Computed values

[r²SCAN] amorphous HfO2, Pd on Hf's site, mean over sites, Fermi level at the valence band's top, against fcc Pd and hcp Hf (remark: the same calculation in HSE06 failed its lab check; a learned potential made the glass): ΔHf of the defect, charge state -1 = 11.98 eV, ΔHf of the defect, charge state -2 = 13.34 eV, ΔHf of the defect, charge state -3 = 16.06 eV, ΔHf of the defect, charge state -4 = 18.92 eV
[r2SCAN with spin–orbit coupling] Ti12Zn3Ga (P4/mmm): anisotropy constant K = 0.0002 MJ/m³, magnetocrystalline energy = 0.00 meV per magnetic atom
[r2SCAN with spin–orbit coupling] W2Se3S (P-6m2) (remark: The undoped crystal's own electrons and holes change the coefficient by 10 μV/K or more up to 10¹⁸ per cm³ at 600 K and up to 10¹⁹ at 900 K, and the second set's often at heavier doping and lower temperature too. Those values, of which some even have their sign reversed, hang on the gap, and on giving electrons and holes the same relaxation time. r2SCAN usually makes a gap too narrow. HSE06 gives these bands a gap of 0.77 eV): intrinsic Scc(300 K) = 1096 μV K⁻¹, intrinsic Scc(600 K) = 698 μV K⁻¹, intrinsic Scc(900 K) = 552 μV K⁻¹
[r2SCAN+U] Li2NiO3 (C2/m): polaronic electron mass = 2.8 mₑ, hole-polaron mass m_pol = 3.9 mₑ
[r²SCAN] LaCu2PuO2Se2 (P4mm): μ_0M_s = 0.41 T
[r2SCAN with spin–orbit coupling] MnPd2 (Pnma): anisotropy constant K = 0.32 MJ/m³, magnetocrystalline energy = 0.090 meV per magnetic atom
[r²SCAN] Na2Se2O7 (P-1), T = 300 K: lattice thermal conductivity along the a axis = 0.89 W m⁻¹ K⁻¹, lattice part of the thermal conductivity along c = 1.1 W m⁻¹ K⁻¹
[r2SCAN with spin–orbit coupling] CoNiP2 (Pmc2_1): orbital magnetic moment of cobalt with spins along the b axis = 0.007 μ_B, orbital moment per Co atom (M ∥ a) = 0.006 μ_B
[HSE06 with spin–orbit coupling] Sn5TeSe4 (C2/m), electrons as charge carriers: Seebeck coefficient at 900 K and a carrier concentration of 1e+21 cm⁻³ = -87 μV K⁻¹
[r2SCAN+rVV10 with HSE06 band edges] Fm-3m RbH(110) on I4/mmm Bi2O2Te(103): conduction band offset of RbH with respect to Bi2O2Te = 1.93 eV
[r2SCAN with HSE06 band edges] monoclinic CaGa2O4, promethium at the calcium position (Pm(Ca)), Wyckoff position 4e (0.46, 0.24, 0.15), at the chemical potential limit most favorable to the defect (remark: further charges may be stable): midgap formation energy = -0.73 eV
[r2SCAN+rVV10 shifted to the HSE06 gap] Cs4FeSe4 (P4_2/nmc): direct absorption edge (α = 10 μm⁻¹) = 1.45 eV
[HSE06 with spin–orbit coupling] In0.3125Ga0.6875As0.375Sb0.625/In0.8125Ga0.1875As0.375Sb0.625 heterojunction, coherently strained to (110)-oriented AlSb: conduction band offset of In0.8125Ga0.1875As0.375Sb0.625 with respect to In0.3125Ga0.6875As0.375Sb0.625 = 0.069 eV, computed bandgap of In0.8125Ga0.1875As0.375Sb0.625 = 0.121 eV
[r2SCAN with spin–orbit coupling] Ru2MnAl (Fm-3m): m_orb(Ru) for M ∥ [1 1 −1] = 0.013 μ_B, m_orb(Mn) for M ∥ [1 1 −1] = 0.023 μ_B, m_orb(Mn) for M ∥ [1 −1 0] = 0.026 μ_B
[HSE06 with spin–orbit coupling] ZnS (P6_3mc), electrons as charge carriers: Seebeck coefficient at 300 K and a carrier concentration of 1e+18 cm⁻³ = -289 μV K⁻¹, Seebeck coefficient at 300 K and a carrier concentration of 1e+19 cm⁻³ = -117 μV K⁻¹, Seebeck coefficient at 300 K and a carrier concentration of 1e+20 cm⁻³ = -30 μV K⁻¹
[r2SCAN+rVV10 with HSE06 band edges] As2TeSe2 (C2/m), Te vacancy, in the growth that favours it most (remark: further charges may be stable; From another starting structure this defect rearranged the whole cell, so a lower form exists, its energies are upper limits, and its levels may be wrong. But that is only a suspicion, since that run was in the first supercell, whose crystal had moved, and may have been on another site): E_form at the VBM (q = +2) = 0.47 eV, E_form at the VBM (q = +1) = 1.05 eV, E_form at the VBM (q = 0) = 1.35 eV
[r²SCAN] Y3RhIr2In2Ge (Amm2): Vzz(Ir) = 32.9 ×10²¹ V/m², Ir quadrupolar asymmetry parameter ηQ = 0.37, Ir quadrupolar coupling constant CQ (absolute value) = 649 MHz, highest-frequency Ir NQR line = 332 MHz
[r2SCAN+rVV10] cubic ScSe(100)/monoclinic B4C(010) (remark: this method failed a lab check: work of separation): work per unit area to separate the interface into two free surfaces = 2.27 J m-2
[r2SCAN+rVV10] K2AuCl4 (P4/mmm), Mössbauer hyperfine parameters of 197Au: nuclear quadrupole splitting of Au = 2.49 mm/s, Vzz(Au) = 23.4 ×10²¹ V/m², Au quadrupolar asymmetry parameter ηQ = 0.00
[r2SCAN with spin–orbit coupling] YCo2SiP (I4mm): Y orbital moment for magnetization along the c axis = -0.004 μ_B, orbital moment per Y atom (M ∥ a) = -0.005 μ_B, orbital moment per Co atom (M ∥ a) = 0.017 μ_B
[r2SCAN with HSE06 band edges] ThNF (R-3m), gadolinium at the thorium position (Gd(Th)) (remark: 4f levels left out): charge-state transition level (0/-1) referenced to the VBM = 0.04 eV, charge-state transition level (0/-1) under the CBM = 3.24 eV
[r2SCAN+rVV10] NaAuThSe3 (Cmcm), Mössbauer hyperfine parameters of 197Au: nuclear quadrupole splitting of Au = -1.05 mm/s, Vzz(Au) = -9.31 ×10²¹ V/m², Au quadrupolar asymmetry parameter ηQ = 0.63
[r²SCAN] Na3Hg2IrO6 (C2/m): Vzz(Hg) = 23.4 ×10²¹ V/m², Hg quadrupolar asymmetry parameter ηQ = 0.49, Hg quadrupolar coupling constant CQ (absolute value) = 219 MHz, highest-frequency Hg NQR line = 114 MHz, Vzz(Ir) = 10.4 ×10²¹ V/m², Ir quadrupolar asymmetry parameter ηQ = 0.04
[r2SCAN with spin–orbit coupling] MnNi5 (P-62m): anisotropy constant K = 0.99 MJ/m³, magnetocrystalline energy = 0.068 meV per magnetic atom, anisotropy field = 2.0 T, dimensionless magnetic hardness (κ) = 0.91, theoretical maximum energy product = 299 kJ/m³